{"formula": "In6ReSe7 (indium rhenium selenide)", "sg": "P1", "case": "middle pair", "xc": "HSE", "calculated largest gap near EF [eV]": 0.760, "calculated occupied-unoccupied gap [eV]": 0.760}
{"formula": "Bi3SbSe3", "sg": "P21/m", "case": "Mg substituting for Bi (next to 1 Sb and 5 Se), 1 in 12", "xc": "HSE", "remark": "doubtful: the cells may differ in a second way, such as a distortion that only some of them made, so their differences needn't come from the stated change", "calculated largest gap near EF [eV]": 0.808, "calculated occupied-unoccupied gap [eV]": 0.000}
{"formula": "Cd2GeSe4", "sg": "I-4", "case": "neutral O interstitial, 35-atom cell", "xc": "GGA-PBEsol", "calculated largest gap near EF [eV]": 0.886, "calculated occupied-unoccupied gap [eV]": 0.886}
{"formula": "Rb2NaTlF6", "sg": "Fm-3m", "case": "Sn substituting for Tl, 1 in 4", "xc": "GGA-PBEsol", "calculated largest gap near EF [eV]": 3.467, "calculated occupied-unoccupied gap [eV]": 0.000}
{"formula": "K2MgH4Cr2O10", "sg": "P-1", "case": "W substituting for Cr, 1 in 6", "xc": "GGA-PBEsol", "remark": "doubtful: the cell isn't fully relaxed", "calculated largest gap near EF [eV]": 2.893, "calculated occupied-unoccupied gap [eV]": 2.893}
{"formula": "OsGa2 intermetallic", "sg": "Fddd", "case": "Cd_Ga, 1 out of 24", "xc": "HSE", "calculated largest gap near EF [eV]": 1.074, "calculated occupied-unoccupied gap [eV]": 0.000}
{"formula": "SrBi2O4 (strontium bismuth oxide)", "sg": "R-3m", "xc": "TASK", "calculated largest gap near EF [eV]": 3.561, "calculated occupied-unoccupied gap [eV]": 3.561}
{"formula": "barium titanate", "sg": "C2/m", "case": "Vac_O^× (site 2 of 3), 30 atoms per supercell", "xc": "HSE", "calculated largest gap near EF [eV]": 3.046, "calculated occupied-unoccupied gap [eV]": 2.104, "experiment": "undoped BaTiO3 (P4mm): band gap 3.4 eV"}
{"formula": "HgGeF6", "sg": "R-3", "case": "Ag_Hg, 1 out of 4", "xc": "GGA-PBEsol", "calculated largest gap near EF [eV]": 1.993, "calculated occupied-unoccupied gap [eV]": 0.000}
{"formula": "Cd5ZnS3Te3", "sg": "Cm", "case": "neutral Te-on-Cd antisite (site 4 of 5), 36-atom cell", "xc": "DD-r²SCANH", "calculated largest gap near EF [eV]": 1.533, "calculated occupied-unoccupied gap [eV]": 1.533}
{"formula": "MgCd2Te3", "sg": "Cc", "case": "Ga substituting for Cd (site 2 of 2), 1 in 12", "xc": "N12", "calculated largest gap near EF [eV]": 0.901, "calculated occupied-unoccupied gap [eV]": 0.000}
{"formula": "Be2CuGaTe4 (beryllium copper gallium telluride)", "sg": "I-42m", "xc": "HSE", "calculated largest gap near EF [eV]": 1.658, "calculated occupied-unoccupied gap [eV]": 1.658}